optB88-vdW on rev-vdW-DF2 geometries predicts that an ordered monolayer of the sulfonic acid C4H10O3S (R-SO3H → RSO3* + ½ H2, R = butyl) on clean W(110) (remark: not checked against measurements; a small difference, which magnifies errors) has a reaction energy per additional molecule as coverage goes from 3.54 to 4.04 nm⁻² (negative if favourable) of -3.2 eV and a reaction energy per additional molecule as coverage goes from 4.04 to 4.72 nm⁻² (negative if favourable) of -3.4 eV.